Benchmark for Ba6Ga5N (R-3c)

### Density
| source | value | notes |
|---|---|---|
| r2SCAN | 5.21 g/cm³ | calculated |
| expt. | 5.21 g/cm³ | trigonal, calculated from X-ray cell |

### Lattice constant a
| source | value | notes |
|---|---|---|
| r2SCAN | 7.901 Å | calculated |
| expt. | 7.905 Å | trigonal |

### Lattice constant c
| source | value | notes |
|---|---|---|
| r2SCAN | 41.95 Å | calculated |
| expt. | 41.965 Å | trigonal |